Computed values

[DFT (r2SCAN)] CaZrAs2 (space group R-3m, #166): formation enthalpy = -1.4 eV per atom
[DFT (r2SCAN)] Li2SrSiS4 (space group I-42m, #121): formation enthalpy = -1.6 eV per atom
[r²SCAN+rVV10] Cs2SnAs2 (space group Ibam, #72): formation enthalpy = -0.6 eV per atom
[r²SCAN+rVV10] Pb5ZrTi4O15 (space group Cmm2, #35): formation enthalpy = -2.6 eV per atom
[DFT (r2SCAN)] Ra4CoO6 (space group R-3c, #167): formation enthalpy = -2.2 eV per atom
[DFT (r2SCAN)] MgPt2Ge (space group P63/mmc, #194): formation enthalpy = -0.6 eV per atom
[DFT (PBEsol)] Mo3Ir (space group Pm-3n): formation enthalpy = -0.1 eV per atom
[DFT (r2SCAN)] KCu2Ga3 (space group Cmcm, #63): formation enthalpy = -0.2 eV per atom
[DFT (r2SCAN)] Ac2InTe (space group Cmcm, #63): formation enthalpy = -1.2 eV per atom
[DFT (r2SCAN)] ZrGa (space group I41/amd, #141): formation enthalpy = -0.7 eV per atom
[r²SCAN+rVV10] Ag3PO4 (space group P-43n): formation enthalpy = -1.2 eV per atom; vs expt.: formation enthalpy = -1.28 eV/atom (cubic, 298 K)
[r²SCAN+rVV10] Sc5TaC4 (space group Cm, #8): formation enthalpy = -0.4 eV per atom
[hybrid DFT (HSE06)] Lu2Mo4O15 (space group P21/c, #14): formation enthalpy = -2.4 eV per atom
[r²SCAN+rVV10] Mg3MnTe4 (space group Pmn21, #31): formation enthalpy = -0.9 eV per atom
[DFT (PBEsol)] ScZr5N4 (space group C2/m): formation enthalpy = -1.6 eV per atom
[DFT (r2SCAN)] Tb2NiSi (space group Amm2, #38): formation enthalpy = -0.7 eV per atom